Computed values

Compound, Space group, Theory, Density [g/cc], Energy above the convex hull of competing phases [meV atom⁻¹], Cohesive energy of the solid [eV atom⁻¹]
BaAc2O4, Pnma, r²SCAN, 8.06, 18, 6.25